r2SCAN run on orthorhombic SiTi (Pnma, no. 62), substitutional Li on the Ti site (Li_{Ti}) (remark: not checked against measurements) finished: Li impurity formation energy, referenced to bulk Li and bulk Ti = 2.13 eV
r2SCAN ΔSCF run on a-In-Zn-O (cation ratio In:Zn = 1:2), Zn atom (neighbours O at 1.90, 1.92 and 1.96 Å; nearest metal Zn at 2.91 Å; 2.24 Å from the defect) at an O vacancy (charge +2; the missing O was bonded to 2 In and 2 Zn; nearest metals In at 2.2 Å, Zn at 2.2 Å, In at 2.3 Å, Zn at 2.8 Å and Zn at 3.4 Å) (remark: not checked against measurements; a learned potential made the glass; without the cell's charged background, about 0.2 eV higher per unit of positive charge) finished: Zn 2p core-level binding energy shift relative to the Zn average in the defect-free film = 0.78 eV